DFT results

| formula | symmetry | system | theory | ionization energy [eV] | experiment |
|---|---|---|---|---|---|
| CdAs | - | (010) surface slab, roughly 8 Å in thickness, outermost As sites occupied by Bi | GGA-PBE | 4.05 | - |
| NaCl (table salt) | - | (110) surface slab, roughly 8 Å in thickness, outermost Na sites occupied by Ag | GGA-PBE | 6.61 | - |
| LaCuOS (lanthanum copper oxysulfide) | No. 129 | (100) facet, film 4.0 angstroms in thickness | GGA-PBE | 4.25 | - |
| 1T-hafnium disulphide | No. 164 | two-dimensional (2D) nanosheet, 5L | LDA | 6.32 | - |
| SnO₂ (stannic oxide) | No. 152 | (0001) facet, film 6.3 angstroms in thickness | GGA-PBEsol | 7.83 | SnO2 (P42/mnm): ionisation energy = 8.6 eV |
| HfZrO₄ (HZO) | No. 4 | (001) facet, film 5.2 angstroms in thickness | WC | 4.35 | - |
| Na2HCl | - | (11-20) film, about 7 Å thick ({110} on the underlying cubic axes), with Br for the outermost Cl | GGA-PBEsol | 5.00 | - |
| RbSrCO₃F | No. 187 | (11-20) facet, film 5.3 angstroms in thickness | r2SCAN+D3(BJ) | 5.40 | - |
| CdHgZn₂S₄ | No. 156 | (11-20) facet, film 6.0 angstroms in thickness | vdW-DF-cx | 5.93 | - |
| Si₃H | - | two-dimensional (2D) nanosheet, Cl-terminated in place of the outermost H | LDA | 5.63 | - |
| Ca3NAs | Pnma | (001) surface, 13.3 Å film | GGA-PBE | 1.21 | - |
| In₃PAs₂ | No. 44 | (010) facet, film 6.3 angstroms in thickness | LDA | 5.20 | - |